Calculated properties

CdZn3Te3Se (Pmm2) by MN15 (remark: doubtful: it includes the strain energy of another functional's geometry) => alloy formation enthalpy from the Pmm2 parent compounds CdZn3Se4 and CdZn3Te4 15.65 meV per atom